First-principles data

α-cristobalite SiO2(101) surface with 4.9 single silanol groups per nm², band of the Si-O stretch of O bonded to Hf and Si (mixed with the umbrella of SiH3 bonded to O; antisymmetric Hf-O stretch of O bonded to Hf and Si; the lower in wavenumber of 2 such; one mode per cell) at the reacting site after the step Hf-O-H* + SiH3(NiPr2) → Hf-O-SiH3* + HNiPr2 (earlier: HfCl4 binds at O-H and loses Cl as HCl, then H2O replaces the grafted group's Cl with OH, releasing HCl (three times)), lateral cell size 1.6 nm² by GGA-PBEsol (remark: not checked against measurements; the product may have lower forms) → infrared intensity (per cell, field normal to the surface) 490 km/mol